DFT results

ZnAl3ZrN5 (P63mc) was studied in DD-RSH-CAM with spin-orbit coupling, where its computed energy by which the lowest direct gap exceeds the band gap with the DD-RSH-CAM functional equals 0.71 eV. trigonal SrMg2P2 (P-3m1) was studied in DD-RSH-CAM with spin-orbit coupling, where its computed energy by which the lowest direct gap exceeds the band gap with the DD-RSH-CAM functional equals 0.86 eV.